formula; symmetry; system; theory; remark; result
WPd₄; R3̄m, no. 166; neutral hydrogen interstitial (Hᵢ), supercell size: 35 atoms; HSE12s; -; electronic DOS in a window of about ±0.4 eV centered on the Fermi energy 0.761 states/eV per atom
Mn₃Al₄; I4/mmm, no. 139; neutral vacant manganese site (Va_Mn) (8-fold site), supercell size: 35 atoms; DFT-r2SCAN; doubtful; "electronic DOS in a window of about ±0.4 eV centered on the Fermi energy 0.557 states/eV per atom; spin polarization ratio near the Fermi energy 31.52 %; total spin moment m_s of the cell 1.111 μ_B; maximum spin magnetic moment on a single atom 2.618 μ_B"
Zn₆S₂Se₃Te; P4̄m2, no. 115; neutral vacant zinc site (Va_Zn) (site 3 of 3), 24-atom host supercell, chemical potentials taken from the elemental phases; WC; doubtful: it includes the strain energy of another functional's geometry; E_f 3.51 eV
IrPtGe₂ (010) surface; P2₁/m, no. 11; 7.4 Å thick; DFT-r2SCAN; -; work function 4.81 eV